First-principles data

Crystal; Symmetry; Case; lab value; Method; Remark; Result
Pd-Au-Sn-Bi compound PdAuSnBi; #156; neutral Pd-on-Au antisite defect, 36 atoms per supercell; -; hybrid DFT (HSE06); -; D(E) averaged from about 0.4 eV below to about 0.4 eV above EF 0.375 states/eV per atom
Mo-Al compound MoAl₅; #182; In substituting for Al (site 2 of 3), site fraction 1/30; -; DFT (LDA); -; D(E) averaged from about 0.4 eV below to about 0.4 eV above EF 0.196 states/eV per atom
ordered HfSSe₀.₅Te₀.₅; #1; P substituting for S (site 2 of 4), site fraction 1/8; -; optB88-vdW; -; D(E) averaged from about 0.4 eV below to about 0.4 eV above EF 0.228 states/eV per atom
In₂Al₂N₃P; #6; neutral In vacancy (next to 2 N and 2 P), 32-atom supercell, -2.4% in-plane biaxial strain, (001)-oriented in the ordered crystal's frame, pure-element reservoirs; -; PBEsol+D3(BJ); doubtful: it includes the strain energy of another functional's geometry; formation energy -0.7 eV
zinc blende ZnTe; -; W substituting for Zn, site fraction 1/16; undoped ZnTe (zinc blende, F-43m): band gap = 2.25 eV; hybrid DFT (HSE06); doubtful; calculated width of the largest electronic gap close to EF 1.248 eV
Ti3AuAl2; Cmmm; (010) surface, 5.9 Å film; -; EAM (force field); -; surface energy 1.0 J m⁻²
lanthanum iron aluminum oxide LaFe₂AlO₆; #44; (100) slab, 11.1 Å thick; -; HSE03; -; net magnetization 1.0 μ_B/atom
Ni-Cu-Al compound NiCu₃Al₆; #156; -; -; MS-PBEl; doubtful: it includes the strain energy of another functional's geometry; formation energy from the elements -0.3 eV/atom
Mg-Ni compound Mg₅Ni; #189; Pt substituting for Ni, site fraction 1/6; -; hybrid DFT (HSE06); -; D(E) averaged from about 0.4 eV below to about 0.4 eV above EF 0.326 states/eV per atom
Sc2TiZn6; P6/mmm; -; -; PET-OMat-S (machine-learned potential); -; "elastic modulus C44 37.91 GPa; Voigt-Reuss-Hill Poisson ratio ν_VRH 0.256; aggregate compressional wave velocity VP 5.010 km/s; transverse wave speed cT in a polycrystalline solid 2.868 km/s; θD from the mean sound velocity 370.5 K"
bismuth indium manganese oxide BiInMn₂O₆; #146; -; -; hybrid DFT (HSE06); -; "calculated width of the largest electronic gap close to EF 1.717 eV; calculated E_LUMO − E_HOMO 1.717 eV; maximum local spin moment 4.315 Bohr magnetons"
Ba-Mg-Au-Ga compound BaMgAu₂Ga; #119; (100) slab, 4.4 Å thick; -; BEEF-vdW; doubtful: it includes the strain energy of another functional's geometry; surface energy 0.7 J m⁻²